Computed values

Q: What does r2SCAN+U+rVV10 give for Cs4FeSbCl12 (P4/mmm)?
A: The theoretical energy gap is 1.0 eV.

Task: estimate the r2SCAN+rVV10 result for Ba2PdAl (R3m).
Answer: R(450 nm) 49 %, R(550 nm) 60 %, R(633 nm) 63 % and R(650 nm) 63 %

Task: estimate the DFT (r2SCAN) result for tetragonal HfPd14Cu (No. 123).
Answer: density of states at the Fermi level 1.03 per eV per atom

Task: estimate the r2SCAN+rVV10 result for monoclinic K3TlIn2I6 (No. 12).
Answer: occupied In 5s band center relative to the valence band maximum -2.55 eV, number of electrons in occupied 5p states per In atom 0.9, number of electrons in occupied 5p states per I atom 5.5 and occupied I 5p band center relative to the valence band maximum -1.77 eV